## KLi2AsS4 (I-42m)
DFT-PBEsol results
static dielectric constant: 8

## triclinic AgGaGeSeS3 (P1, triclinic)
DFT-PBEsol results
static dielectric constant: 10

## tetragonal NaLi2BrI2 (I4/mmm, tetragonal), at 4 GPa
AM05 results
static dielectric constant: 9

## cubic NaAg3TiS4 (P-43m, cubic)
DFT-r2SCAN results
static dielectric constant: 7

## monoclinic In2Ga2AlAs3P2 (Cm, monoclinic)
DFT-PBEsol results
remark: doubtful
static dielectric constant: 15

## rhombohedral CdIn2SiO6 (R-3, rhombohedral)
DFT-PBEsol results
static dielectric constant: 15

## rock-salt SrO (Fm-3m), -0.8% biaxial strain in the (001) plane
DFT-r2SCAN results
static dielectric constant: 17
observed: unstrained SrO (cubic, Fm-3m): static permittivity 13.3

## BaZnOS (P63mc)
r²SCAN+D4 results
static dielectric constant: 11